Simulation summary

According to optPBE-vdW, selenium-site chlorine (next to 2 Hf and 1 Te) in a sheet of HfTeSe$_{4}$ (1 in 24) (remark: doubtful: it includes the strain energy of another functional's geometry) has an energy of substitution of -0.51 eV.
According to r²SCAN, a neutral W vacancy in TaW2Mo3 [P4/mmm] (24-atom cell) has a DOS within ~0.4 eV of E$_{F}$ of 0.641 states/eV per atom.
At the PBEsol level, CsSnBiI$_{4}$Br$_{2}$ [Cc] shows an atomic volume of 46.9 Å^3/atom.
According to PET-MAD-S 1.6 (machine-learned potential), tellurium-site bromine in Cu$_{3}$NiTe$_{4}$ [P$\bar{4}$3m] (1 in 16) has an energy of substitution of -0.48 eV.
According to HSE06, the (010) surface of MgCu2SiSSe3 [Cm] (7.9 Å film) has a calculated energy band gap of 2.69 eV.
According to HSE06, the (10$\bar{1}$0) face of MnFeSi [P$\bar{6}$2m] (16.4 Å film) (remark: doubtful: it includes the strain energy of another functional's geometry) has a surface energy σ of 1.94 J m⁻².
At the HSE03 level, the (110) face of Ti$_{2}$VFe [P4/mmm] (8.3 Å film) shows a DOS within ~0.2 eV of E$_{F}$ of 0.789 states/eV per atom.
At the r2SCAN+rVV10+SOC level, silver-site lead (6-fold site) in BaAg$_{2}$Bi$_{2}$ [P$\bar{1}$] (1 in 12) shows a DOS within ~0.4 eV of E$_{F}$ of 0.291 states/eV per atom.
According to r²SCAN, Hf7TiRu2 [P1] has a formation energy of -0.30 eV per atom.
According to r²SCAN, a neutral tin-site vacancy (site 3 of 5) in Ca$_{3}$LaSn$_{12}$ [P4/mmm] (32-atom cell, from the pure elements) has a ΔE$_{f}$ of 0.58 eV.
According to SevenNet-0 (machine-learned potential), FeCo3Sn4 [Im-3m] has an atomic volume of 15.4 Å^3/atom.
According to HSE06, a neutral selenium-site vacancy (site 1 of 2) in CdZnSeTe [I2$_{1}$2$_{1}$2$_{1}$] (32-atom cell) has an average nearest-neighbor outward relaxation at the defect site of -0.091 angstrom and a maximum host-atom displacement of 0.711 angstrom.
According to r²SCAN, oxygen-site hydrogen (site 3 of 4) in Zn$_{3}$Ta$_{2}$O$_{8}$ [C2/c] (1 in 16) has a M$_{tot}$ per cell of 1 Bohr magnetons and a maximum site-projected spin moment of 0.197 Bohr magnetons.
At the HSEsol level, the (001) face of Ti$_{2}$MoC$_{3}$ [Pnma] (4.6 Å film) shows a calculated energy band gap of 0.00 eV.
According to HSEsol, the (110) face of Ag$_{2}$In$_{3}$ [C2/m] (9.0 Å film) (remark: doubtful: it includes the strain energy of another functional's geometry) has a surface energy σ of 0.57 J m⁻².
At the r²SCAN level, In$_{2}$FeCo$_{9}$N$_{3}$ [P$\bar{3}$m1] shows an atomic volume of 10.9 Å^3/atom.
At the AM05 level, a neutral N interstitial in Hf2Ga2Al [Fdd2] (30-atom cell, from the pure elements) (remark: doubtful: it includes the strain energy of another functional's geometry) shows a ΔE$_{f}$ of -1.07 eV.
According to PBEsol, the (001) face of Ca$_{2}$AgGaN [P2$_{1}$/m] (14.7 Å film) has an electron work function of 2.50 eV.
At the rVV10 level, NbMo$_{2}$ReTe$_{8}$ [Pmm2] shows a calculated largest energy gap near the Fermi level of 0.498 eV and a calculated energy gap between occupied and unoccupied states of 0.498 eV.
According to r²SCAN, boron-site gallium in AlB$_{2}$ (aluminium diboride) [P6/mmm] (1 in 48) has a DOS within ~0.4 eV of E$_{F}$ of 0.122 states/eV per atom.
According to PBEsol+SOC, ErAgSi [P-62m] has a DOS within ~0.2 eV of E$_{F}$ of 2.298 states/eV per atom, a maximum site-projected spin moment of 2.442 Bohr magnetons and a maximum magnitude of the site-projected orbital moment of 3.744 Bohr magnetons.
At the HSE06+D3 level, a 2D sheet of MgPb$_{2}$I$_{6}$ [C2/m] (3 layers) shows a VBM depth below vacuum of 6.61 eV.
According to EAM (force field), the (11$\bar{2}$0) face of TiW$_{6}$ [R$\bar{3}$] (5.9 Å film) has a surface energy σ of 3.09 J m⁻².
According to HSE12, Hg substituting for Ga (next to 5 Ga, 1 Sn and 6 Ti) in Ti4Ga5Sn [P4/m] (1 in 15) has a DOS within ~0.4 eV of E$_{F}$ of 0.332 states/eV per atom.